DFT results

Ca₃Pd₉B₂As (P3̄m1) by DFT-r2SCAN → interband ε2 (0.5 eV) 73, interband ε2 (0.75 eV) 61, interband ε2 (1 eV) 40, interband ε2 (1.25 eV) 28, interband ε2 (1.5 eV) 18, interband ε2 (2 eV) 16
nickel digermanide (C2/m) by DFT-r2SCAN → interband ε2 (3 eV) 21, interband ε2 (5 eV) 11